InAlP2 (space group P-4m2) in which Zn replaces 6.25% of the In atoms (6.8×10²⁰ cm⁻³), ordered alloy, periodic dopants in charge state q = 0, undoped lattice parameters from r2SCAN, w/o SOC by LAK on r2SCAN geometries (remark: not checked against measurements) -> dopant scattering potential for holes (rms matrix element times cell volume, between states 0.55 Å⁻¹ apart and 0.19 eV from the band edge) 45 eV Å³
beta-Ga2O3 (#12), nearest-neighbor Zn_{Ga}–Li_{i} pair, global-minimum configuration found for each charge state by DD-r2SCAN (remark: not checked against measurements) -> relaxation volume (charge +1, Fermi level at the valence band top) 9.1 Å³, relaxation volume (charge +1, Fermi level at the conduction band bottom) 16.2 Å³
HCOOH* → CHOH* + O* on Ir(111) precovered with 2.9 CH2CHCH2/nm², 1.03 nm² surface supercell by harmonic transition-state theory on rev-vdW-DF2 (remark: this method missed its lab check on clean surfaces' barriers) -> log10 of the forward rate constant in s⁻¹ (200 °C) 2.0, log10 of the forward rate constant in s⁻¹ (300 °C) 3.7, log10 of the forward rate constant in s⁻¹ (400 °C) 4.9, log10 of the backward rate constant in s⁻¹ (300 °C, per site at unit coverages) 6.0
hydroxylated monoclinic ZrO2(-111), with 4.5 bridging OH per nm², P atom (bonded to 3 H, and to Zr of the surface) of intact adsorbed PH3, coverage 0.75 per nm² by PBEsol ΔSCF on r2SCAN+rVV10 geometries (remark: not checked against measurements) -> core-level P 2p3/2 binding-energy shift (relative to P bonded to 3 H in gaseous PH3) -0.94 eV
N vacancy complexed with H near the interface of coherently strained Al0.25Ga0.75N on GaN(0001), 1.0 Å into the Al0.25Ga0.75N from interface 1, the Ga face, (0001), of GaN against Al0.25Ga0.75N by r²SCAN (remark: one site in one model; the passivant doesn't stay bonded at the defect; not checked against measurements) -> binding energy (positive if bound) relative to a free H atom (charge +2 before and after) 3.35 eV, binding energy (positive if bound) relative to a free H atom (Fermi level at the VBM of GaN) 3.26 eV, binding energy (positive if bound) relative to a free H atom (Fermi level at mid-gap of GaN) 2.08 eV
HfSiO4 (#141), nearest-neighbor Al_{Si}–N_{O} pair, charge +3, spin 1/2, about C1 symmetry, nucleus: Si with 4 O at 1.62 to 1.64 Å, 3.02 Å from the atom with the most spin by HSE -> net spin on the atom (in its Voronoi cell) 0.001 electrons
H_ad–Hf_Mo complex, free-standing 2H-phase MoSe2 single layer by dielectric-dependent range-separated hybrid r2SCAN (remark: a charge is only barely stable) -> most stable charge with Fermi level in mid gap -1 e, highest stable charge 1 e, lowest stable charge -1 e
Si(100)-2×1 with the dangling bond of every dimer atom saturated by one H, etch step (*Si)2(*SiH)SiH + H(g) → (*Si)(*SiH)SiH2 + *Si• (H• breaking the Si-Si back bond; biaxially strained by +2%), 1.23 nm² supercell by RPBE//r2SCAN+rVV10 (remark: not checked against measurements) -> reaction energy (from the separated reactants to the product) -0.89 eV
α-cristobalite SiO2(101) with 4.9 single silanols per nm², band of the Si-O stretch of OH bonded to Hf and Si (one mode per cell) at the reacting site before the step O-HfCl3* + iPrOH → O-HfCl2(OiPr)* + HCl (earlier: HfCl4 binds at O-H and loses Cl as HCl), 1.6 nm² cell by rev-vdW-DF2 -> mean length of the stretching bonds 1.688 Å
Al-site Ge at the [1-10] symmetric tilt Σ3 (111) grain boundary in CsCl-type NiAl, solute swapped for an Al atom 1.8 Å from the plane of the boundary, one per 0.57 nm² of boundary area by r²SCAN (remark: not checked against measurements) -> segregation energy from a substitutional site in bulk NiAl (negative if bound) -0.32 eV
zinc blende AlN with Li on 2.08% of the cation sites and Hf on 4.17% of the cation sites, stress-free, one quasi-random Al45Hf2LiN48 cell by GGA-PBEsol (remark: not checked against measurements) -> lattice constant a 4.404 Å
As vacancy with added F near the Al2O3/Ga-terminated GaAs(001) interface, d = 1.7 Å into GaAs, measured from interface 1 (Al2O3 on the upper, cation-terminated (001) face of GaAs) by HISS (remark: one site in one model; shallow levels aren't counted; includes a wider rearrangement of the stack; its depth differs with its charge) -> stable charge with the Fermi level at the VBM of GaAs 2 e, stable charge with the Fermi level at the CBM of GaAs -2 e
Si vacancy on Ni/Si-terminated δ-Ni2Si(011), non-reconstructed surface, lowest-γ termination by GGA-PBEsol (remark: the same calculation in r2SCAN missed its lab check on pure metals' adatoms; a lower path may exist; a lower form of the defect may exist; may depend on the cell's size; this ideal face wouldn't be stable in equilibrium) -> migration barrier (along [100]) 0.94 eV, activation energy of diffusion, formation plus migration (along [100], stoichiometric crystal at 300 °C) 1.16 eV, migration barrier (across [100]) 0.99 eV, activation energy of diffusion, formation plus migration (across [100], stoichiometric crystal at 300 °C) 1.21 eV
an O vacancy near the interface of amorphous ZrO2 on amorphous SiO2, 2.7 Å into the amorphous SiO2 from interface 2, at a site bonded to 2 Si by HSE (remark: one site in one model; a metastable level; not converged with the cell's size; this method missed its lab check) -> transition level above valence band of amorphous SiO2 (+1/0) 2.87 eV, transition level below conduction band of amorphous SiO2 (+1/0) 4.60 eV
gaseous SeCl(OMe), name: chloro(methoxo)selenium by binary-encounter-Bethe (BEB) theory on G0W0 levels//ωB97X-D3(BJ) (remark: not checked against measurements) -> total electron-impact ionization cross section at 10 eV 0.183 Å², total electron-impact ionization cross section at 12 eV 0.638 Å², total electron-impact ionization cross section at 15 eV 2.06 Å², total electron-impact ionization cross section at 20 eV 4.76 Å², total electron-impact ionization cross section at 30 eV 8.59 Å², total electron-impact ionization cross section at 50 eV 11.7 Å²
Ge(111) with a single hydrogen atom chemisorbed on each first-layer germanium atom, etch step (*Ge)3Ge(OH) + H2O(g) → (*Ge)2Ge(OH)2 + *GeH (H2O breaking the Ge-Ge back bond), 1.25 nm² supercell by r2SCAN+rVV10 -> length of the new Ge-O bond in the product 1.80 Å, length of the new Ge-H bond in the product 1.54 Å
restructured surface of fluorine-containing amorphous Al2O3 following exchange of 3.6 oxygen atoms per nm² for 2 F apiece, removal of one surface atom as AlF3(g), surface unit cell of 1.11 nm² by HSE06//r2SCAN+rVV10 (remark: not checked against measurements; a rebuilt layer, which a real surface needn't reach; an upper bound; one patch of a glass that a learned potential made) -> removal energy (at the easiest site found, with any ligands taken from the surface) 4.61 eV
lone phosphorus adatom on a hexagonal BN monolayer by r2SCAN+rVV10 (remark: not checked against measurements; functionals disagree on its spin) -> adsorption energy from the free atom (negative if bound) -0.134 eV
gaseous Ti(OMe)3, name: trimethoxotitanium by binary-encounter-Bethe (BEB) theory on G0W0 levels//ωB97X-D3(BJ) (remark: not checked against measurements) -> total electron-impact ionization cross section at 50 eV 17.4 Å², total electron-impact ionization cross section at 70 eV 18.8 Å², total electron-impact ionization cross section at 100 eV 18.7 Å², total electron-impact ionization cross section at 200 eV 15.4 Å², total electron-impact ionization cross section at 500 eV 9.35 Å², total electron-impact ionization cross section at 1000 eV 5.74 Å²
amorphous indium zinc oxide with an atomic In:Zn ratio of 1:5, Zn atom (bonded to 4 O; 3.37 Å from the defect) at an O vacancy holding one H (charge -1; as H on metal; the missing O was bonded to 2 In and 2 Zn; nearest metals Zn at 1.8 Å, Zn at 2.0 Å, In at 2.3 Å, In at 2.7 Å and Zn at 3.4 Å) by r²SCAN (remark: such values missed their lab check; a learned potential made the glass; it may ionize in a larger cell; metals trap two of the electrons, and in HSE06 such forms are almost never as stable as charge +1) -> quadrupole coupling C_Q of ⁶⁷Zn 14.1 MHz, field-gradient asymmetry η 0.20
GaAs (#216), Si_Ga at the Ga core of the perfect 60° dislocation, Burgers vector 1/2⟨110⟩, line along ⟨110⟩, glide plane (111), core structure: glide set, with a 5/7 ring and a single period, one defect per 16.0 Å of line by r²SCAN -> distance from Si to its nearest atom (in the bulk, charge +1) 2.40 Å, Löwdin charge of Si (in the bulk, charge +1) 0.38 e
the aqueous cleavage of the B-O bond of B(OH)F-OSi(OH)3 (a cluster model of borosilicate glass) by H3PO4 with H3O⁺, 3 further explicit waters, etchant at 1 mol/L, its parts already together, associative path by ωB97M-V/SMD//B3LYP-D4 (remark: this method missed its lab check) -> Gibbs energy barrier at 25 °C (largest rise from the reactants or any minimum reached first) 53.0 kJ/mol, log10 of the Eyring rate per bond in s⁻¹ (25 °C, 1 mol/L of preassociated etchant) 3.5
GaN, nearest-neighbor Ca_{Ga}–P_{N} pair, M_tot = 0 μ_B at q = +1, M_tot = 1 μ_B at q = 0, metastable state at q = 0 by DD-r2SCAN + one-dimensional multiphonon theory with HSE06 coupling (remark: a lower electronic state was found; the carrier changes its orbital on the way; one vibration describes it poorly; such values missed their lab check badly, and real capture can be far faster) -> direct multiphonon capture cross-section at 300 K (hole capture at charge 0) 1.4e-16 cm²
a-InGaZnO (In:Ga:Zn = 1:3:6), Zn atom (bonded to 4 O; to 5 O without the defect; 2.31 Å from the defect) at an O vacancy holding one H (charge +1; as H on metal; the missing O was bonded to 1 Ga and 3 Zn; nearest metals Ga at 1.8 Å, Zn at 2.0 Å, Zn at 2.3 Å, Zn at 2.8 Å and Ga at 3.4 Å) by r²SCAN (remark: such values missed their lab check; a learned potential made the glass; the sign means little, as η is near 1) -> quadrupole coupling C_Q of ⁶⁷Zn -39.7 MHz, field-gradient asymmetry η 0.98